r2SCAN+rVV10 run on PuLaLi₂Se₄ (P2/m, No. 10) finished: mean Bader charge (Li) = 0.91 e, mean Bader charge (La) = 1.82 e, mean Bader charge (Pu) = 1.72 e, mean Bader charge (Se) = -1.34 e
DFT-r2SCAN run on PdTi₃O (I4/mcm, No. 140) finished: mean Bader charge (Ti) = 1.26 e, mean Bader charge (Pd) = -2.23 e, mean Bader charge (O) = -1.55 e
r2SCAN+rVV10 run on TeSe₂ (P2, No. 3) finished: mean Bader charge (Te) = 0.22 e, mean Bader charge (Se) = -0.11 e
DFT-r2SCAN run on Ta₂HfSi₂ (P4/mbm, No. 127) finished: mean Bader charge (Hf) = 1.24 e, mean Bader charge (Ta) = 0.68 e, mean Bader charge (Si) = -1.31 e
DFT-r2SCAN run on SmCo4B4 (P42/n) finished: mean Bader charge (Sm) = 1.66 e, mean Bader charge (Co) = -0.02 e, mean Bader charge (B) = -0.40 e
DFT-r2SCAN run on Sc₅Si₂Te₂ (Cmce, No. 64) finished: mean Bader charge (Sc) = 1.43 e, mean Bader charge (Si) = -2.06 e, mean Bader charge (Te) = -1.52 e
r2SCAN+rVV10 run on GaEu₂I (P2₁/m, No. 11) finished: mean Bader charge (Eu) = 1.11 e, mean Bader charge (Ga) = -1.36 e, mean Bader charge (I) = -0.87 e
DFT-r2SCAN run on VTi₂Se₄ (C2/m, No. 12) finished: mean Bader charge (Ti) = 1.57 e, mean Bader charge (V) = 1.24 e, mean Bader charge (Se) = -1.09 e